reaction Ru(cod)(CO)3(g) + 8 NH3(g) → Ru(s) + 8 HCN(g) + 3 CO(g) + 14 H2(g), cod: 1,5-cyclooctadiene; optB88-vdW//rev-vdW-DF2 (remark: this method missed its lab check, putting depositions too far uphill); electronic reaction energy ΔE_r 19.13 eV; free energy of reaction, ΔG_r, at 200 °C and a partial pressure of 1 bar for each gas 5.18 eV; free energy of reaction, ΔG_r, at 300 °C and a partial pressure of 1 bar for each gas 2.99 eV; free energy of reaction, ΔG_r, at 400 °C and a partial pressure of 1 bar for each gas 0.76 eV
reaction Ir(MeCp)(cod)(g) + 127/8 O2(g) → Ir(s) + 14 CO2(g) + 23/4 H2(g) + 15/4 H2O(g), cod: 1,5-cyclooctadiene; RPBE//rev-vdW-DF2 (remark: this method missed its lab check, putting depositions too far uphill); electronic reaction energy ΔE_r -63.54 eV; free energy of reaction, ΔG_r, at 200 °C and a partial pressure of 1 bar for each gas -68.05 eV; free energy of reaction, ΔG_r, at 300 °C and a partial pressure of 1 bar for each gas -68.85 eV; free energy of reaction, ΔG_r, at 400 °C and a partial pressure of 1 bar for each gas -69.68 eV
reaction MoCp(CO)2(NO)(g) → Mo(s) + 3/2 C2H2(g) + HCN(g) + 3 CO(g) + 1/2 H2(g); optB88-vdW//rev-vdW-DF2 (remark: this method missed its lab check, putting depositions too far uphill); electronic reaction energy ΔE_r 6.22 eV; free energy of reaction, ΔG_r, at 200 °C and a partial pressure of 1 bar for each gas 2.08 eV; free energy of reaction, ΔG_r, at 300 °C and a partial pressure of 1 bar for each gas 1.32 eV; free energy of reaction, ΔG_r, at 400 °C and a partial pressure of 1 bar for each gas 0.56 eV
reaction Ru(EtCp)2(g) + 1/2 [AlCl3]2(g) + 13/2 H2(g) → RuAl(s) + 7 C2H4(g) + 3 HCl(g); optB88-vdW//rev-vdW-DF2 (remark: this method missed its lab check, putting depositions too far uphill); electronic reaction energy ΔE_r 4.73 eV; free energy of reaction, ΔG_r, at 200 °C and a partial pressure of 1 bar for each gas 2.70 eV; free energy of reaction, ΔG_r, at 300 °C and a partial pressure of 1 bar for each gas 2.18 eV; free energy of reaction, ΔG_r, at 400 °C and a partial pressure of 1 bar for each gas 1.68 eV
reaction Rh(CH2CHCH2)(CO)2(g) + 17/2 O3(g) → Rh(s) + 5 CO2(g) + 2 H2(g) + 17/2 O2(g) + 1/2 H2O(g); rev-vdW-DF2 (remark: this method missed its lab check, putting depositions too far uphill); electronic reaction energy ΔE_r -29.53 eV; free energy of reaction, ΔG_r, at 200 °C and a partial pressure of 1 bar for each gas -33.62 eV; free energy of reaction, ΔG_r, at 300 °C and a partial pressure of 1 bar for each gas -34.44 eV; free energy of reaction, ΔG_r, at 400 °C and a partial pressure of 1 bar for each gas -35.25 eV
the reaction Mo(N(CH3)2)4(g) + 2 SiH3N(CH3)2(g) → MoSi2(s) + 6 HN(CH3)2(g); RPBE//rev-vdW-DF2 (remark: this method missed its lab check, putting depositions too far uphill); electronic reaction energy ΔE_r -3.44 eV; free energy of reaction, ΔG_r, at 200 °C and a partial pressure of 1 bar for each gas -4.96 eV; free energy of reaction, ΔG_r, at 300 °C and a partial pressure of 1 bar for each gas -5.36 eV; free energy of reaction, ΔG_r, at 400 °C and a partial pressure of 1 bar for each gas -5.75 eV